DFT results

Mg₀.₂₅Zn₀.₇₅O–ZnO heterointerface grown on ZnO(101̄0) by HSE06 with spin–orbit coupling (remark: this method failed a lab check: barrier for holes) -> hole barrier from the first layer into the second layer -0.232 eV
bilayer PdCl2 by r2SCAN+rVV10 -> interfacial work of separation 0.260 J/m^2, interlayer shear force constant per unit area 24.4 GPa/nm, vertical separation Δz from the lower layer's top atom to the upper layer's bottom atom 2.59 Å